formula, symmetry, theory, r²SCAN orientation-averaged coefficient of linear thermal expansion at 300 K [×10⁻⁶ K⁻¹], average Grüneisen parameter at 300 K (r2SCAN), thermal pressure coefficient αK_T at 300 K calculated with r²SCAN [MPa/K]
KLiZnO₂, C2/m, "r²SCAN, quasi-harmonic to first order", 18.9, 1.36, 3.59